Simulation summary

- BaPdSe2 [Cmcm]: r2SCAN meta-GGA effective mass of electrons 0.44 m0
- As2K [C2/m]: GGA-PBEsol effective mass of electrons 0.16 m0
- ordered AlP0.4Sb0.6 [I-4m2]: DFT-LDA effective mass of electrons 0.18 m0
- Al2As2B2PSb [P1]: r2SCAN meta-GGA (remark: doubtful: the gap is so narrow that the bands may be inverted) effective mass of electrons 0.19 m0
- Ba2CN2Br2 [C2/m]: DFT-LDA effective mass of electrons 0.41 m0
- Mg2Al2Se3Te2 [P-3m1], sheet, 1 layer: HSE06+D3 effective mass of electrons 0.24 m0
- silver tricyanomethanide (AgC4N3) [Ima2], nanosheet, 2 layers: HLE16 effective mass of electrons 2.98 m0
- F2NbS2 [P-1]: r2SCAN+D3(BJ) effective mass of electrons 2.19 m0
- Cu2HgS4Si [I-42m]: GGA-PBEsol effective mass of electrons 0.13 m0
- BaCd2Cs2Se4 [C2/m]: GGA-PBEsol effective mass of electrons 0.22 m0
- O2PbS2SrZn2 [P3m1]: r2SCAN+rVV10 effective mass of electrons 0.30 m0
- TaCl3Br [C2/m]: OFR2 effective mass of electrons 2.66 m0